Calculated properties

Crystal, Space group, System, Method, Lowest Γ-point phonon frequency excluding acoustic modes (imaginary reported as negative) [cm⁻¹]
MgPb2SnS4, C2/m, at p = 3 GPa, DFT (PBEsol), 55.44